LiCuCdGeS4 (Pc) by DFT-r2SCAN => density 3.89 g/cm³, energy above competing phases 1 meV/atom, cohesive energy 3.54 eV/atom
Ti6N7 (P-3m1) by DFT-r2SCAN => share of the equilibrium shape on its main form of face 94 %, flatness of the equilibrium shape 33.55, elongation of the equilibrium shape 1, sphericity of the equilibrium shape 0.22
ordered SiSe1.5S0.5 (I2_12_12_1) by r2SCAN+rVV10 => formation energy -0.54 eV per atom
K2BiNbO6 (Pmc2_1) by DFT-r2SCAN => formation energy -2.00 eV per atom
ThH2S (Pmmn), (111) surface by DFT-r2SCAN => surface energy 0.98 J/m²
WNi6Sn (P2_1/m) by DFT-r2SCAN => calculated band gap 0.00 eV
CuBe3AlO5 (P6_3mc) by DFT-r2SCAN => shear modulus 126 GPa, Young's modulus 315 GPa
Mg22SnTe24 (P1) by DFT-HSE06 => calculated band gap 1.01 eV
HfGeO4 (I4_1/amd) by derived from HSE06, and from the study of self-trapping (r2SCAN, with the carrier's self-interaction removed), with any spin-orbit correction => calculated band gap, with any spin-orbit shift, less the depth of the self-trapped electron's level 3.91 eV
Y3AgSiSe7 (P6_3) by r2SCAN+rVV10 => bulk modulus 64 GPa
Zr6In2C (Fm-3m) by DFT-r2SCAN => largest atomic moment 0.13 μB, magnetisation 0.15 T, size of the spin polarisation at Fermi level 47 %, lead of parallel spins over the best other order 10 meV per magnetic atom
YBi12Cu6O14Se6 (P4mm) by r2SCAN+rVV10 => magnetic moment 0.00 μB per atom
GdAg9Au17 (Imm2) by DFT-r2SCAN => density 15.44 g/cm³, energy above competing phases 54 meV/atom, cohesive energy 3.37 eV/atom, states at Fermi level 0.30 per eV per atom
Tl3Hf7TaSb4S24 (P312) by DFT-r2SCAN => formation energy -1.20 eV per atom
Tl3BiI6 (P2_1/c) by r2SCAN+rVV10 => shear modulus 7 GPa, Young's modulus 19 GPa
MnGe2O6 (Pbcn) by DFT-r2SCAN => volume 9.1 Å³ per atom